At the DFT (r2SCAN) level, CaNi2As2 (#139) shows a worst-axis ρ0λ of 14.3 ×10⁻¹⁶ Ω m². At the DFT (r2SCAN) level, Ir6Zn5Ga (#71) shows a worst-axis ρ0λ of 8.76 ×10⁻¹⁶ Ω m². At the r²SCAN+rVV10 level, TaWS4 (#35) shows a worst-axis ρ0λ of 341 ×10⁻¹⁶ Ω m². According to DFT (r2SCAN), Hf2GaAl6 (C2/m) has a worst-axis ρ0λ of 27.9 ×10⁻¹⁶ Ω m². According to DFT (r2SCAN), MnFeAlB2 (Amm2) has a worst-axis ρ0λ of 35.0 ×10⁻¹⁶ Ω m². At the r²SCAN+U level, Ba3Fe2O7 (#139) shows a worst-axis ρ0λ of 208 ×10⁻¹⁶ Ω m² and a charge-current spin polarization Pj of 100 %. According to DFT (r2SCAN), Ni7AlSn2As2 (#139) has a worst-axis ρ0λ of 32.9 ×10⁻¹⁶ Ω m². At the DFT (r2SCAN) level, Sc2ZrInN (#123) shows a worst-axis ρ0λ of 17.2 ×10⁻¹⁶ Ω m². At the DFT (r2SCAN) level, La2Cu4AgSn3 (P-4m2) shows a worst-axis ρ0λ of 31.2 ×10⁻¹⁶ Ω m². At the DFT (r2SCAN) level, Y3Zr4 (#176) shows a worst-axis ρ0λ of 23.3 ×10⁻¹⁶ Ω m². According to DFT (r2SCAN), YMg2Ga (#123) has a worst-axis ρ0λ of 20.2 ×10⁻¹⁶ Ω m². At the DFT (r2SCAN) level, Mo3Ir5 (#38) shows a worst-axis ρ0λ of 13.1 ×10⁻¹⁶ Ω m². At the DFT (r2SCAN) level, Mn4AlSnC2 (#187) shows a worst-axis ρ0λ of 89.8 ×10⁻¹⁶ Ω m². At the DFT (r2SCAN) level, Sc5Ir4Pd (#123) shows a worst-axis ρ0λ of 33.7 ×10⁻¹⁶ Ω m². At the DFT (r2SCAN) level, LaNi2Al5 (#71) shows a worst-axis ρ0λ of 18.8 ×10⁻¹⁶ Ω m². According to DFT (r2SCAN), Sc2GeSb (#63) has a worst-axis ρ0λ of 88.6 ×10⁻¹⁶ Ω m². At the DFT (r2SCAN) level, YCoNi (#74) shows a worst-axis ρ0λ of 22.3 ×10⁻¹⁶ Ω m². According to DFT (r2SCAN), Nb6Mn5Fe (#71) has a worst-axis ρ0λ of 21.8 ×10⁻¹⁶ Ω m². At the DFT (r2SCAN) level, Y2AgSi3 (#69) shows a worst-axis ρ0λ of 37.2 ×10⁻¹⁶ Ω m². At the DFT (r2SCAN) level, Na3Cr2PaSe6 (#12) shows a worst-axis ρ0λ of 699 ×10⁻¹⁶ Ω m² and a charge-current spin polarization Pj of 100 %. According to DFT (r2SCAN), TaNbAuC (#160) has a worst-axis ρ0λ of 12.4 ×10⁻¹⁶ Ω m². At the r²SCAN+rVV10 level, Ba5P2 (#15) shows a worst-axis ρ0λ of 117 ×10⁻¹⁶ Ω m² and a charge-current spin polarization Pj of 96 %. At the DFT (r2SCAN) level, CaScTiPt2 (#119) shows a worst-axis ρ0λ of 17.3 ×10⁻¹⁶ Ω m². At the DFT (r2SCAN) level, BaLaAg10 (#47) shows a worst-axis ρ0λ of 27.6 ×10⁻¹⁶ Ω m². At the DFT (r2SCAN) level, Rh8Sn (#139) shows a worst-axis ρ0λ of 8.74 ×10⁻¹⁶ Ω m² and a charge-current spin polarization Pj of 34 %. At the DFT (r2SCAN) level, Nb6Cr5Mn (Immm) shows a worst-axis ρ0λ of 8.80 ×10⁻¹⁶ Ω m² and a charge-current spin polarization Pj of -20 %. According to DFT (r2SCAN), Li5Mg2Ag5 (C2/m) has a worst-axis ρ0λ of 14.5 ×10⁻¹⁶ Ω m². At the DFT (r2SCAN) level, Li3Al2 (#166) shows a worst-axis ρ0λ of 18.9 ×10⁻¹⁶ Ω m². According to DFT (r2SCAN), Pt12Si5 (#87) has a worst-axis ρ0λ of 23.9 ×10⁻¹⁶ Ω m². At the DFT (r2SCAN) level, Ho3CrB7 (#63) shows a worst-axis ρ0λ of 207 ×10⁻¹⁶ Ω m². According to DFT (r2SCAN), Hf2RuSi2 (#12) has a worst-axis ρ0λ of 35.1 ×10⁻¹⁶ Ω m². According to DFT (r2SCAN), VCo4Al5 (#123) has a worst-axis ρ0λ of 111 ×10⁻¹⁶ Ω m².